Calculated properties

monoclinic HfO2 [P21/c], Ba on Hf's site next to interstitial H, net spin 1 μB at charge 0 and 0 μB at charge -1, in a metastable form at charge -1 by DD-r²SCAN (remark: one charge is never the lowest (negative U); such barriers missed their lab check, and real ones can be far lower) => classical electron-capture energy barrier from the crossing of the configuration-coordinate curves, initial charge 0 1.31 eV, activation barrier for capture of an electron at charge 0, Marcus model 1.72 eV
4H-SiC, As_Si–P_C complex, on the hexagonal site of C and the quasi-cubic site of Si, net spin 0 μB at charge +2 and 1 μB at charge +1, in a metastable form at charge +2 by HISS (remark: the same atoms are lower as another defect; one charge is never the lowest (negative U); the pair isn't bound at some charges; such barriers missed their lab check, and real ones can be far lower) => classical barrier to hole trapping by the defect in charge state +1, from configuration-coordinate curves 1.90 eV
α-Al2O3, N_O–V_O complex, net spin 1 μB at charge +2 and 0 μB at charge +1, in a metastable form at charge +1 by hybrid DFT (HSE06) (remark: such barriers missed their lab check, and real ones can be far lower) => classical barrier to hole trapping by the defect in charge state +1, from configuration-coordinate curves 0.04 eV, E_b (Marcus), hole capture, q = +1 0.03 eV
wurtzite AlN [P63mc], Be on Al's site next to a vacancy of N, net spin 1 μB at charge +1 and 0 μB at charge 0 by DFT (r2SCAN) (remark: such barriers missed their lab check, and real ones can be far lower) => classical electron-capture energy barrier from the crossing of the configuration-coordinate curves, initial charge +1 1.48 eV, activation barrier for capture of an electron at charge +1, Marcus model 1.53 eV, E_b (Marcus), hole capture, q = 0 0.00 eV